First-principles data

We ran DFT-r2SCAN on CrRuP (chromium ruthenium phosphide) (Pnma, No. 62) (+0.8% (001) biaxial strain) and found that its net magnetic moment μ is 0.0 Bohr magnetons per atom.